Computed values

InGaZnO4 in a low-density amorphous state at 5.53 g/cm³, O atom (bonded to 2 Ga and 1 Zn; 3.30 Å from the defect) at an O vacancy (charge 0; the missing O was bonded to 1 In, 2 Ga and 1 Zn; nearest metals Ga at 1.7 Å, Zn at 1.8 Å, In at 2.4 Å, Ga at 2.5 Å and Ga at 3.4 Å) by r2SCAN (remark: such values missed their lab check; a learned potential made the glass) => C_Q(¹⁷O) 5.37 MHz, η (EFG) 0.72